breaking of the Si-Ge bond in a cluster model of SiGe, Si(OH)F2-GeH3, on reaction with F⁻ in the aqueous phase, 1 M etchant, 3 more waters treated explicitly, associative channel | r2SCAN-D4/SMD//B3LYP-D4 (remark: this method missed its lab check) | ΔGRC relative to isolated reactants (T = 25 °C): 7.9 kJ/mol | relative free energy ΔG of the adduct IM1 at 25 °C (separated reactants taken as zero): -13.8 kJ/mol | free energy of the second transition state (Si–Ge bond breaking) relative to the isolated reactants at 25 °C: 33.3 kJ/mol | relative Gibbs energy ΔG of INT2 (bond cleaved, incoming group bound to the central atom, 25 °C, separated reactants as zero): 11.3 kJ/mol | relative free energy ΔG of the bond-cleaved intermediate Int3 bearing a new group on the centre at 25 °C (separated reactants taken as zero): 18.4 kJ/mol | free energy of the product complex with respect to the isolated reactants at 25 °C: -107.6 kJ/mol
rupture of the Si–N linkage upon OH⁻ attack on Si(NH2)2(OH)–NHSiH3 (a molecular model of silicon nitride) in aqueous media, 1 M etchant, 2 more waters treated explicitly, associative channel | PBE0-D3(BJ)/SMD//B3LYP-D4 (remark: this method missed its lab check) | ΔGRC relative to isolated reactants (T = 25 °C): -8.0 kJ/mol | activation free energy ΔG‡ from the isolated reactants to TS1 at 25 °C (H transfer with formation of the Si-O bond): 59.7 kJ/mol | G_rel of the intermediate (adduct, 25 °C, separated reactants as reference): 20.9 kJ/mol | relative Gibbs energy of TS2 at 25 °C (Si-N cleavage and 2 H transfers, separated reactants set to zero): 48.0 kJ/mol | free energy of the product complex with respect to the isolated reactants at 25 °C: -30.6 kJ/mol
aqueous reaction Si(NH2)2(OH)-NH2 + F⁻ + NH4⁺ (Si–N cleavage, silicon nitride cluster model), microsolvated by 3 additional H2O, c(preassociated etchant) = 1 mol/L, associative path | DLPNO-CCSD(T)/CBS//B3LYP-D4 plus ωB97M-V/SMD solvation (remark: this method missed its lab check) | ΔGRC relative to isolated reactants (T = 25 °C): 13.9 kJ/mol | G(TS1) − G(separated reactants) for Si–F formation at 25 °C: 33.8 kJ/mol | G_rel of the intermediate (adduct, 25 °C, separated reactants as reference): -22.5 kJ/mol | free energy of the second transition state (Si–N bond breaking) relative to the isolated reactants at 25 °C: -0.6 kJ/mol | free energy of the product complex with respect to the isolated reactants at 25 °C: -61.1 kJ/mol
Si–O bond cleavage in the low-k organosilicate cluster model Si(CH3)2(OH)–OSiH3 by OH⁻ with N(CH3)4⁺ in aqueous solution, microsolvated by 3 additional H2O, c(preassociated etchant) = 1 mol/L, associative path | r2SCAN-D4/SMD//B3LYP-D4 (remark: this method missed its lab check) | ΔGRC relative to isolated reactants (T = 25 °C): -11.6 kJ/mol | G(TS1) − G(separated reactants) for Si–O formation at 25 °C: 52.2 kJ/mol | G_rel of the intermediate (adduct, 25 °C, separated reactants as reference): 46.0 kJ/mol | free energy of the second transition state (Si–O bond breaking) relative to the isolated reactants at 25 °C: 52.9 kJ/mol | free energy of the product complex with respect to the isolated reactants at 25 °C: -15.2 kJ/mol
the aqueous oxidation of the Si-Si bond of Si(OH)3-SiH2F (a cluster model of silicon) by HO2⁻, 3 further explicit waters, etchant at 1 mol/L, multistep oxidation | LC-ωPBE-D3(BJ)/SMD//B3LYP-D4 (remark: this method missed its lab check) | ΔGRC relative to isolated reactants (T = 25 °C): -12.5 kJ/mol | activation free energy ΔG‡ from the isolated reactants to TS1 at 25 °C (H transfer with formation of the Si-O bond): -5.6 kJ/mol | G_rel (intermediate, scissile bond intact, 25 °C, zero at separated reactants): -38.9 kJ/mol | ΔG(isolated reactants → TS2) at 25 °C (Si-O formation, Si-Si and O-O cleavage and 3 H transfers in TS2): 10.6 kJ/mol | free energy of the product complex with respect to the isolated reactants at 25 °C: -600.0 kJ/mol
the aqueous cleavage of the Hf-O bond of Hf(OH)3-OHf(OH)3 (a cluster model of HfO2) by acid hydrolysis with H3O⁺, 2 further explicit waters, etchant at 1 mol/L, hydrolysis | ωB97M-V/C-PCM//B3LYP-D4 (remark: this method missed its lab check; includes the metal's uptake of water; the metal may hold too few waters; forms with a further bridge, which can be much lower, were left out) | ΔGRC relative to isolated reactants (T = 25 °C): -148.6 kJ/mol | ΔG‡ (Hf–O cleavage, 25 °C, vs. separated reactants): -88.9 kJ/mol | free energy of the product complex with respect to the isolated reactants at 25 °C: -86.5 kJ/mol
aqueous reaction of the OH⁻ ion with SnF3–OSi(OH)3 (a molecular model of tin silicate) to cleave the Sn–O linkage, reactants plus 3 explicit H2O, etchant conc. 1 M, hydrolysis route | PBE0-D3(BJ)/SMD//B3LYP-D4 (remark: this method missed its lab check; includes the metal's uptake of water; the metal may hold too few waters; forms with a further bridge, which can be much lower, were left out) | ΔGRC relative to isolated reactants (T = 25 °C): -192.8 kJ/mol | ΔG‡ (Sn–O cleavage, 25 °C, vs. separated reactants): -146.0 kJ/mol | free energy of the product complex with respect to the isolated reactants at 25 °C: -181.5 kJ/mol
aqueous H2SO5 oxidation of the Ge–H bond in the SiGe model cluster Ge(SiH3)3–H, 3 additional explicit water molecules, 1 M preassociated etchant, single-step oxidation | PBE0-D3(BJ)/SMD//B3LYP-D4 (remark: this method missed its lab check) | ΔGRC relative to isolated reactants (T = 25 °C): 37.8 kJ/mol | Gibbs free energy of activation relative to the separated reactants at 25 °C (Ge–O and H–O forming, Ge–H and O–O breaking, 2 H transferred): 92.4 kJ/mol | free energy of the product complex with respect to the isolated reactants at 25 °C: -359.0 kJ/mol
hydrolytic cleavage of the Si-C linkage of SiF3-CH2NH2 by H3O⁺(aq) (cluster model, low-k film as deposited or plasma-treated), 1 M etchant, 3 more waters treated explicitly, associative channel | LC-ωPBE-D3(BJ)/SMD//B3LYP-D4 (remark: this method missed its lab check) | ΔGRC relative to isolated reactants (T = 25 °C): -11.8 kJ/mol | Gibbs energy of the first transition state relative to the separated reactants (2 Si-O bonds form, 25 °C): 3.4 kJ/mol | G_rel of the intermediate (adduct, 25 °C, separated reactants as reference): -34.0 kJ/mol | Gibbs free energy of TS2 (Si–C bond cleavage with H transfer) relative to the separated reactants at 25 °C: 82.9 kJ/mol | free energy of the product complex with respect to the isolated reactants at 25 °C: -138.5 kJ/mol
peroxyacetic acid/HF oxidation of the Si-Si bond in the silicon cluster model SiHF2-SiH3, in water, 3 extra explicit H2O, preassociated etchant at 1 mol/L, multistep oxidation | r2SCAN-D4/SMD//B3LYP-D4 (remark: this method missed its lab check) | ΔGRC relative to isolated reactants (T = 25 °C): 18.0 kJ/mol | Gibbs free energy of the first transition state (Si-O bond formation and 3 H transfers) relative to the separated reactants at 25 °C: 23.0 kJ/mol | G_rel of the intermediate (adduct, 25 °C, separated reactants as reference): 23.8 kJ/mol | ΔG(25 °C) for separated reactants → TS2 (Si–Si and O–O cleavage with Si–O formation and H transfer): 14.0 kJ/mol | free energy of the product complex with respect to the isolated reactants at 25 °C: -535.9 kJ/mol
the aqueous cleavage of the Si-N bond of SiF3-NHBH2 (a cluster model of SiBN) by HF, 3 further explicit waters, etchant at 1 mol/L, associative path | ωB97M-V/SMD//B3LYP-D4 (remark: this method missed its lab check) | ΔGRC relative to isolated reactants (T = 25 °C): 25.8 kJ/mol | Gibbs free energy of the first transition state (Si-F bond formation and 2 H transfers) relative to the separated reactants at 25 °C: 31.1 kJ/mol | relative free energy ΔG of the adduct IM1 at 25 °C (separated reactants taken as zero): 3.8 kJ/mol | ΔG(TS2, 2 H transfers) vs. separated reactants at 25 °C: 43.5 kJ/mol | relative free energy at 25 °C of the adduct formed as the second intermediate, with the sum of the isolated reactants set to zero: 17.5 kJ/mol | free energy of the product complex with respect to the isolated reactants at 25 °C: -36.6 kJ/mol
the aqueous cleavage of the In-N bond of In(NH2)2(NH3)-NHIn(NH2)2(NH3) (a cluster model of InN) by water, 3 further explicit waters, in pure water, hydrolysis | PBE0-D3(BJ)/SMD//B3LYP-D4 (remark: this method missed its lab check; includes the metal's uptake of water; the metal may hold too few waters; forms with a further bridge, which can be much lower, were left out) | ΔGRC relative to isolated reactants (T = 25 °C): -175.2 kJ/mol | ΔG‡ (In–N cleavage, 25 °C, vs. separated reactants): -135.1 kJ/mol | free energy of the product complex with respect to the isolated reactants at 25 °C: -153.9 kJ/mol
the aqueous cleavage of the Hf-O bond of Hf(OSiH3)2(OH)-OSiH3 (a cluster model of a silicate of Hf) by OH⁻, 3 further explicit waters, etchant at 1 mol/L, hydrolysis | r2SCAN-D4/SMD//B3LYP-D4 (remark: this method missed its lab check; includes the metal's uptake of water; the metal may hold too few waters; forms with a further bridge, which can be much lower, were left out) | ΔGRC relative to isolated reactants (T = 25 °C): -83.4 kJ/mol | ΔG‡ (Hf–O cleavage, 25 °C, vs. separated reactants): -24.6 kJ/mol | free energy of the product complex with respect to the isolated reactants at 25 °C: -57.7 kJ/mol
Si–Si bond oxidation in SiH(SiH3)2-SiH3 (Si cluster model) by aqueous HO2⁻, with 6 extra water molecules treated explicitly, 1 mol L⁻¹ etchant, oxidation via a multistep mechanism | LC-ωPBE-D3(BJ)/SMD//B3LYP-D4 (remark: this method missed its lab check) | ΔGRC relative to isolated reactants (T = 25 °C): 37.9 kJ/mol | G(TS1) − G(separated reactants) for Si–O formation at 25 °C: 44.5 kJ/mol | G_rel (intermediate, scissile bond intact, 25 °C, zero at separated reactants): 35.3 kJ/mol | relative free energy of TS2 with respect to the isolated reactants (2 Si-O bonds formed, Si-Si and O-O bonds broken, at 25 °C): 94.8 kJ/mol | free energy of the product complex with respect to the isolated reactants at 25 °C: -468.8 kJ/mol
NH3-aided hydrolytic Si-O bond rupture in Si(OH)3-OGe(OH)3 in water, a cluster model of SiGe's oxide, 1 M etchant, 3 more waters treated explicitly, associative channel | r2SCAN-D4/SMD//B3LYP-D4 (remark: this method missed its lab check) | ΔGRC relative to isolated reactants (T = 25 °C): -14.5 kJ/mol | activation free energy ΔG‡ from the isolated reactants to TS1 at 25 °C (H transfer with formation of the Si-O bond): 36.9 kJ/mol | G_rel of the intermediate (adduct, 25 °C, separated reactants as reference): 21.2 kJ/mol | free energy of the second transition state (Si–O bond breaking) relative to the isolated reactants at 25 °C: 43.1 kJ/mol | free energy of the product complex with respect to the isolated reactants at 25 °C: -0.6 kJ/mol
aqueous oxidation of the Si-Si bond of Si(OH)3-SiH2BH3⁻ (a cluster model of boron-doped silicon) by peracetic acid, with 3 extra water molecules treated explicitly, 1 mol L⁻¹ etchant, oxidation via a multistep mechanism | ωB97M-V/SMD//B3LYP-D4 (remark: this method missed its lab check) | ΔGRC relative to isolated reactants (T = 25 °C): 14.2 kJ/mol | G(TS1) − G(separated reactants) for Si–O formation at 25 °C: 89.6 kJ/mol | relative free energy ΔG of the adduct IM1 at 25 °C (separated reactants taken as zero): 85.5 kJ/mol | relative free energy at 25 °C of the adduct formed as the second intermediate, with the sum of the isolated reactants set to zero: 58.8 kJ/mol | Gibbs energy of the third transition state relative to the separated reactants (Si-O forms, Si-Si breaks, O-O breaks and 2 H transfers, 25 °C): 81.6 kJ/mol | free energy of the product complex with respect to the isolated reactants at 25 °C: -543.1 kJ/mol
Ge-Ge bond oxidation of Ge(GeH3)3-GeH3 (germanium cluster model) by H2O2 with F⁻ in aqueous solution, 3 additional explicit water molecules, 1 M preassociated etchant, single-step oxidation | ωB97M-V/C-PCM//B3LYP-D4 (remark: this method missed its lab check) | ΔGRC relative to isolated reactants (T = 25 °C): 41.9 kJ/mol | transition-state Gibbs free energy relative to separated reactants, formation of 2 Ge-O bonds with Ge-Ge and O-O cleavage and H transfer at 25 °C: 155.7 kJ/mol | free energy of the product complex with respect to the isolated reactants at 25 °C: -287.6 kJ/mol
Si–Si bond cleavage by water in the Si cluster model SiF3-SiH2OH in the aqueous phase, +3 explicit H2O, pure H2O, associative | r2SCAN-D4/SMD//B3LYP-D4 (remark: this method missed its lab check) | ΔGRC relative to isolated reactants (T = 25 °C): 10.7 kJ/mol | activation free energy ΔG‡ from the isolated reactants to TS1 at 25 °C (H transfer with formation of the Si-O bond): 22.5 kJ/mol | relative free energy ΔG of the adduct IM1 at 25 °C (separated reactants taken as zero): -1.5 kJ/mol | G(TS2) − G(separated reactants) for the Si–Si bond-breaking step at 25 °C: 88.8 kJ/mol | relative Gibbs energy ΔG of INT2 (bond cleaved, incoming group bound to the central atom, 25 °C, separated reactants as zero): 62.5 kJ/mol | free energy at 25 °C of the third activated complex (2 hydrogen transfers) with the separated reactants taken as zero: 86.0 kJ/mol
the aqueous cleavage of the Si-O bond of Si(OH)3-OSiH3 (a cluster model of SiO2) by HF2⁻, 6 further explicit waters, etchant at 1 mol/L, associative path | PBE0-D3(BJ)/SMD//B3LYP-D4 (remark: this method missed its lab check) | ΔGRC relative to isolated reactants (T = 25 °C): 1.0 kJ/mol | G(TS1) − G(separated reactants) for Si–F formation at 25 °C: 54.6 kJ/mol | G_rel of the intermediate (adduct, 25 °C, separated reactants as reference): 31.8 kJ/mol | ΔG‡ of the second TS (Si–O scission with H transfer, 25 °C) measured from the separated reactants: 51.7 kJ/mol | free energy of the product complex with respect to the isolated reactants at 25 °C: 8.1 kJ/mol
rupture of the Si–N linkage upon H2PO4⁻ attack on Si(NH2)2(OH)–NH2 (a molecular model of silicon nitride) in aqueous media, 1 M etchant, 3 more waters treated explicitly, associative channel | ωB97M-V/C-PCM//B3LYP-D4 (remark: this method missed its lab check) | ΔGRC relative to isolated reactants (T = 25 °C): 20.1 kJ/mol | G(TS1) − G(separated reactants) for Si–O formation at 25 °C: 38.0 kJ/mol | G_rel of the intermediate (adduct, 25 °C, separated reactants as reference): -21.4 kJ/mol | free energy of the second transition state (Si–N bond breaking) relative to the isolated reactants at 25 °C: -11.1 kJ/mol | free energy of the product complex with respect to the isolated reactants at 25 °C: -52.8 kJ/mol
aqueous reaction SiF3-NHSiH3 + F⁻ (Si–N cleavage, SiN_x cluster model), 1 M etchant, 6 more waters treated explicitly, associative channel | LC-ωPBE-D3(BJ)/SMD//B3LYP-D4 (remark: this method missed its lab check) | ΔGRC relative to isolated reactants (T = 25 °C): 10.4 kJ/mol | G(TS1) − G(separated reactants) for Si–F formation at 25 °C: 21.3 kJ/mol | relative free energy ΔG of the adduct IM1 at 25 °C (separated reactants taken as zero): -30.4 kJ/mol | G_rel(TS2) at 25 °C (Si–O bond making, isolated reactants = 0): -1.8 kJ/mol | relative free energy at 25 °C of the adduct formed as the second intermediate, with the sum of the isolated reactants set to zero: -9.4 kJ/mol | TS3 free energy referenced to the free reactants (H transfer, 25 °C): -3.1 kJ/mol
Ti–N bond scission in TiF3-NHTi(OH)3 (oxidized Ti nitride surface cluster) by aqueous H2O2 with retention of the O–O bond, plus 3 explicit H2O, etchant conc. 1 M, route beginning with attachment of the incoming group to the metal | ωB97M-V/SMD//B3LYP-D4 (remark: this method missed its lab check; includes the metal's uptake of water; the metal may hold too few waters; forms with a further bridge, which can be much lower, were left out) | ΔGRC relative to isolated reactants (T = 25 °C): -82.2 kJ/mol | G(TS1) − G(separated reactants) for Ti–O formation at 25 °C: -51.0 kJ/mol | relative Gibbs energy of intermediate 1 (bond intact, new group other than H2O on the metal center, 25 °C, separated reactants = 0): -73.9 kJ/mol | TS2 free energy referenced to the free reactants (H-transfer step, T = 25 °C): -70.1 kJ/mol | free energy of intermediate 2, with the bond unbroken and a new non-aqua ligand on the metal centre, relative to the isolated reactants at 25 °C: -83.2 kJ/mol | TS3 free energy referenced to the free reactants (H transfer, 25 °C): -79.3 kJ/mol
hydrolysis of the Si–O bond in SiF3-OSn(OH)3 (tin silicate cluster model) by water in aqueous solution, +3 explicit H2O, pure H2O, associative | ωB97M-V/C-PCM//B3LYP-D4 (remark: this method missed its lab check; includes the metal's uptake of water; the metal may hold too few waters; forms with a further bridge, which can be much lower, were left out) | ΔGRC relative to isolated reactants (T = 25 °C): -55.6 kJ/mol | G(TS1) − G(separated reactants) for Si–O formation at 25 °C: -27.2 kJ/mol | relative free energy ΔG of the adduct IM1 at 25 °C (separated reactants taken as zero): -32.4 kJ/mol | relative free energy at 25 °C of the adduct formed as the second intermediate, with the sum of the isolated reactants set to zero: -42.8 kJ/mol | free energy at 25 °C of the third activated complex (2 hydrogen transfers) with the separated reactants taken as zero: -8.1 kJ/mol | Gibbs free energy of the third intermediate (adduct) relative to the separated reactants at 25 °C: -34.0 kJ/mol
splitting of the Si–N linkage of Si(NH2)(OH)2-N(SiH3)2 (a molecular model of silicon nitride) by a pair of HF molecules in aqueous media, microsolvated by 3 additional H2O, c(preassociated etchant) = 1 mol/L, associative path | r2SCAN-D4/SMD//B3LYP-D4 (remark: this method missed its lab check) | ΔGRC relative to isolated reactants (T = 25 °C): -15.6 kJ/mol | G(TS1) − G(separated reactants) for Si–F formation at 25 °C: 6.6 kJ/mol | relative free energy ΔG of the adduct IM1 at 25 °C (separated reactants taken as zero): -33.3 kJ/mol | relative Gibbs energy of TS2 (Si-F formation and H transfer, 25 °C, separated reactants = 0): -3.6 kJ/mol | relative free energy at 25 °C of the adduct formed as the second intermediate, with the sum of the isolated reactants set to zero: -22.1 kJ/mol | free energy at 25 °C of the third activated complex (2 hydrogen transfers) with the separated reactants taken as zero: -21.6 kJ/mol
the aqueous cleavage of the Si-N bond of Si(CH2SiH3)(OH)2-NHSiH3 (a cluster model of SiCN) by HF with H3PO4, 3 further explicit waters, etchant at 1 mol/L, its parts already together, associative path | ωB97M-V/SMD//B3LYP-D4 (remark: this method missed its lab check) | ΔGRC relative to isolated reactants (T = 25 °C): 28.0 kJ/mol | activation free energy ΔG‡ from the isolated reactants to TS1 at 25 °C (H transfer with formation of the Si-F bond): 44.0 kJ/mol | G_rel of the intermediate (adduct, 25 °C, separated reactants as reference): -7.9 kJ/mol | free energy of the second transition state (Si–N bond breaking) relative to the isolated reactants at 25 °C: -2.9 kJ/mol | free energy of the product complex with respect to the isolated reactants at 25 °C: -54.9 kJ/mol
Si–Si bond cleavage by water in the Si cluster model Si(SiH3)F2-SiH3 in the aqueous phase, +6 explicit H2O, pure H2O, associative | LC-ωPBE-D3(BJ)/SMD//B3LYP-D4 (remark: this method missed its lab check) | ΔGRC relative to isolated reactants (T = 25 °C): 21.9 kJ/mol | activation free energy ΔG‡ from the isolated reactants to TS1 at 25 °C (H transfer with formation of the Si-O bond): 30.6 kJ/mol | relative free energy ΔG of the adduct IM1 at 25 °C (separated reactants taken as zero): 13.1 kJ/mol | G(TS2) − G(separated reactants) for the Si–Si bond-breaking step at 25 °C: 76.4 kJ/mol | relative Gibbs energy ΔG of INT2 (bond cleaved, incoming group bound to the central atom, 25 °C, separated reactants as zero): 73.1 kJ/mol | free energy of the product complex with respect to the isolated reactants at 25 °C: -92.7 kJ/mol
Si–O bond cleavage in the silicon oxynitride cluster model Si(NH2)2(OH)-OSiH3 by H3PO4 together with H3O⁺ in aqueous solution, microsolvated by 3 additional H2O, c(preassociated etchant) = 1 mol/L, associative path | PBE0-D3(BJ)/SMD//B3LYP-D4 (remark: this method missed its lab check) | ΔGRC relative to isolated reactants (T = 25 °C): -26.8 kJ/mol | activation free energy ΔG‡ from the isolated reactants to TS1 at 25 °C (H transfer with formation of the Si-O bond): -11.6 kJ/mol | relative free energy ΔG of the adduct IM1 at 25 °C (separated reactants taken as zero): -40.7 kJ/mol | TS2 free energy referenced to the free reactants (H-transfer step, T = 25 °C): -20.7 kJ/mol | relative free energy at 25 °C of the adduct formed as the second intermediate, with the sum of the isolated reactants set to zero: -26.3 kJ/mol | TS3 free energy referenced to the free reactants (H transfer, 25 °C): -18.0 kJ/mol
aqueous cleavage of the Si-N bond of the silicon oxynitride cluster model Si(OSiH3)2(NH2)-NHSiH3 by OH⁻ with N(CH3)4⁺, microsolvated by 3 additional H2O, c(preassociated etchant) = 1 mol/L, associative path | LC-ωPBE-D3(BJ)/SMD//B3LYP-D4 (remark: this method missed its lab check) | ΔGRC relative to isolated reactants (T = 25 °C): 32.3 kJ/mol | G(TS1) − G(separated reactants) for Si–O formation at 25 °C: 46.4 kJ/mol | G_rel of the intermediate (adduct, 25 °C, separated reactants as reference): 0.6 kJ/mol | relative Gibbs energy of TS2 at 25 °C (Si-N cleavage and 2 H transfers, separated reactants set to zero): 33.0 kJ/mol | free energy of the product complex with respect to the isolated reactants at 25 °C: -37.1 kJ/mol
the aqueous cleavage of the Si-O bond of SiF3-OSi(OH)3 (a cluster model of SiO2) by H3PO4, 4 further explicit waters, etchant at 1 mol/L, associative path | ωB97M-V/SMD//B3LYP-D4 (remark: this method missed its lab check) | ΔGRC relative to isolated reactants (T = 25 °C): 13.0 kJ/mol | G(TS1) − G(separated reactants) for Si–O formation at 25 °C: 21.6 kJ/mol | relative free energy ΔG of the adduct IM1 at 25 °C (separated reactants taken as zero): 5.0 kJ/mol | G_rel(TS2) at 25 °C (Si–O bond making, isolated reactants = 0): 28.9 kJ/mol | relative free energy at 25 °C of the adduct formed as the second intermediate, with the sum of the isolated reactants set to zero: 15.0 kJ/mol | TS3 free energy referenced to the free reactants (H transfer, 25 °C): 25.0 kJ/mol
water attack that cleaves the Sn–N bond of the oxidized tin nitride surface model SnF3-NHSn(OH)3 in an aqueous medium, +3 explicit H2O, pure H2O, hydrolysis | ωB97M-V/C-PCM//B3LYP-D4 (remark: this method missed its lab check; includes the metal's uptake of water; the metal may hold too few waters; forms with a further bridge, which can be much lower, were left out) | ΔGRC relative to isolated reactants (T = 25 °C): -192.4 kJ/mol | ΔG‡ (Sn–N cleavage, 25 °C, vs. separated reactants): -106.0 kJ/mol | free energy of the product complex with respect to the isolated reactants at 25 °C: -191.7 kJ/mol
Si-Si bond-breaking attack of OH⁻(aq) on the SiH2(SiH3)-SiH3 cluster model of silicon, no further explicit waters, etchant at 1 mol/L, associative path | DLPNO-CCSD(T)/CBS//B3LYP-D4 plus ωB97M-V/SMD solvation (remark: this method missed its lab check; with so few waters the separated reactants lie too high, so the etchant seems too reactive) | ΔGRC relative to isolated reactants (T = 25 °C): 15.4 kJ/mol | G(TS1) − G(separated reactants) for Si–O formation at 25 °C: 31.6 kJ/mol | relative free energy ΔG of the adduct IM1 at 25 °C (separated reactants taken as zero): -12.9 kJ/mol | relative Gibbs energy ΔG of INT2 (bond cleaved, incoming group bound to the central atom, 25 °C, separated reactants as zero): -17.8 kJ/mol | TS3 free energy referenced to the free reactants (H transfer, 25 °C): -5.9 kJ/mol | free energy of the product complex with respect to the isolated reactants at 25 °C: -87.9 kJ/mol
NH3-aided breaking of the Si-Si bond by H2O under aqueous conditions in silicon modeled as the cluster SiHF2-SiH3, 1 M etchant, 3 more waters treated explicitly, associative channel | ωB97M-V/SMD//B3LYP-D4 (remark: this method missed its lab check) | ΔGRC relative to isolated reactants (T = 25 °C): 25.1 kJ/mol | Gibbs free energy of the first transition state (Si-O bond formation and 2 H transfers) relative to the separated reactants at 25 °C: 27.4 kJ/mol | relative free energy ΔG of the adduct IM1 at 25 °C (separated reactants taken as zero): -23.7 kJ/mol | G(TS2) − G(separated reactants) for the Si–Si bond-breaking step at 25 °C: 30.1 kJ/mol | relative Gibbs energy ΔG of INT2 (bond cleaved, incoming group bound to the central atom, 25 °C, separated reactants as zero): 16.5 kJ/mol | free energy at 25 °C of the third activated complex (2 hydrogen transfers) with the separated reactants taken as zero: 24.6 kJ/mol